1. GaAlN₂ [R3m, no. 160], -1.6% biaxial strain parallel to (0001): PBEsol strain perpendicular to the (0001) plane 0.675 %